{"formula": "Si3Ge2Sn", "sg": "I-4m2, tetragonal", "case": "at 3 GPa", "xc": "r²SCAN", "lowest optical phonon at the zone centre (negative if imaginary) [cm⁻¹]": 66.47, "mean lattice thermal conductivity at 300 K [W/(m K)]": 30.34, "lattice thermal conductivity across the c axis at 300 K [W/(m K)]": 35.68, "mean lattice thermal conductivity at 300 K with a single isotope of each element [W/(m K)]": 33.89}